DFT results

Within r²SCAN+rVV10, BiSb2S3 (space group P-3m1) is found to have a bulk modulus of 35 GPa.